Calculated properties

| Crystal | Case | Functional | Remark | Result |
|---|---|---|---|---|
| otherwise H-covered Si(001)-2×1 | band of the Ge-H stretch of GeH bonded to Ge and two Si (one mode per cell) at the reacting site after the step Ge2H6(g) → Ge2H5* + H* (at the two atoms of one dimer (bare Ge and bare Ge)), 2.4 nm² cell | GGA-PBEsol | not checked against measurements; the product may have lower forms | I_IR per cell (E ⊥ surface) 15 km/mol |
| α-cristobalite SiO2(101) with 4.9 single silanols per nm² | band of the bend of OH bonded to B (mixed with the symmetric B-O stretch of OH bonded to B; the 3rd highest in wavenumber of 3 such; one mode per cell) at the reacting site before the step B-O-H* + Hf(NMe2)4 → B-O-Hf(NMe2)3* + HNMe2 (earlier: BCl3 binds at O-H and loses Cl as HCl, then H2O replaces the grafted group's Cl with OH, releasing HCl (twice)), 1.6 nm² cell | GGA-PBEsol | not checked against measurements; rough, from few k-points | IR intensity per cell summed over both in-plane directions 110 km/mol |
| surface-hydroxylated α-Al2O3(0001) with bridge-bonded OH at an areal density of 15.3 nm⁻² | band of the O-H stretch of hydrogen-bonded OH bonded to two Al (the higher in wavenumber of 2 such; one mode per cell) at the reacting site before the step O-SiMe3* + Al2Me6 → O-Al2Me5* + SiMe4 (earlier: SiMe3(NMe2) binds at O-H and loses NMe2 as HNMe2), supercell cross-section 1.4 nm² | GGA-PBEsol | not checked against measurements | I_IR per cell (E ⊥ surface) 130 km/mol |
| β-Si3N4(0001) surface terminated with 6.0 NH2 and 6.0 NH per nm² | band of the Si-N stretch of NH2 bonded to Si (3 modes per cell) at the reacting site before the step N-H* + RuCp2 → N-Ru(C5H5)* + CpH, supercell cross-section 1.5 nm² | HSE06-D3(BJ) | not checked against measurements | I_IR per cell (E ⊥ surface) 74 km/mol |
| amorphous InGaZnO4 with 6.9 OH/nm² | band of the umbrella of CH3 bonded to C (mixed with the bend of CH bonded to two C and O; 2 modes per cell) at the reacting site after the step O-AlMe(OiPr)* + H2O → O-Al(OH)(OiPr)* + CH4 (earlier: AlMe2(OiPr) monomer binds at O-H and loses Me as CH4), supercell cross-section 1.2 nm² | GGA-PBEsol | not checked against measurements; one small patch, and a learned potential made the glass; the product may have lower forms | I_IR per cell (E ⊥ surface) 5.6 km/mol |
| bare Ru(0001) | band of the bend of CH bonded to two C and Ru (mixed with the bend of CH bonded to two C; skeletal bend at CH bonded to two C and Ru; the 5th highest in wavenumber of 6 such; 2 modes per cell) at the reacting site before the step C5H5* + H* → CpH (earlier: CpH dissociates at a bond to H), 1.0 nm² cell | rev-vdW-DF2 | not checked against measurements | I_IR per cell (E ⊥ surface) 7.7 km/mol |
| hydroxylated (001)-oriented monoclinic HfO2 surface with 7.6 × 10¹⁴ bridging OH/cm² | band of the antisymmetric Mo-O stretch of O bonded to two Hf and Mo (mixed with the symmetric Hf-O stretch of O bonded to two Hf and Mo; the lower in wavenumber of 2 such; one mode per cell) at the reacting site after the step O-H* + O-MoO2Cl* → (O)2MoO2* + HCl (earlier: MoO2Cl2 binds at O-H and loses Cl as HCl), supercell cross-section 1.1 nm² | GGA-PBEsol | not checked against measurements; the product may have lower forms; less sure, as it couples to atoms that were held | I_IR per cell (E ⊥ surface) 7.3 km/mol |
| Si0.5Ge0.5(100)-(2×1), with one H on each dimer atom | band of the antisymmetric C-H stretch of CH3 bonded to N (the lower in wavenumber of 2 such; 5 modes per cell) at the reacting site after the step Si-H* + Hf(NEtMe)4 → Si-Hf(NEtMe)3* + HNEtMe, 1.2 nm² cell | GGA-PBEsol | not checked against measurements; one random arrangement of the alloy; the product may have lower forms; rough, from few k-points | IR intensity per cell summed over both in-plane directions 270 km/mol |
| bare Al(111) | band of the antisymmetric Al-O stretch of O bonded to three Al (the lower in wavenumber of 2 such; one mode per cell) at the reacting site after the step MoO2Cl2 → MoOCl2* + O*, 1.1 nm² cell | r2SCAN+rVV10 | not checked against measurements; the product may have lower forms | I_IR per cell (E ⊥ surface) 0.0 km/mol |